Simulation summary

Crystal  Space group  System  Theory  Computed lowest direct bandgap [eV]
gallium niobate  No. 216  uniaxial strain ε = -0.75% along [110]  r2SCANh  6.417